Computed values

- ZrCa4N4 (P-1): r²SCAN ΔHf -1.3 eV atom⁻¹
- RuNdSr2O6 (Pc): r²SCAN ΔHf -2.6 eV atom⁻¹
- ordered LiMg0.5Zn0.5N (I-42d): r²SCAN ΔHf -0.6 eV atom⁻¹
- Al2Sb2Te5 (P-3m1): vdW-DF-cx ΔHf -0.2 eV atom⁻¹